Calculated properties

bismuth trisulfide in R-3m, No. 166 by HSE06 => calculated minimum direct band gap 1.28 eV, bandgap calculated with spin–orbit coupling (SOC) 0.61 eV, calculated Eg^dir (with SOC) 0.61 eV [measured: Bi2S3 (Pnma): smallest direct gap = 1.7 eV (electrodeposited film), band gap = 1.3 eV (298 K)]
metanatrolite (Na₂Al₂Si₃O₁₀) in C2, No. 5 by HSE06 => calculated minimum direct band gap 6.43 eV, bandgap calculated with spin–orbit coupling (SOC) 6.43 eV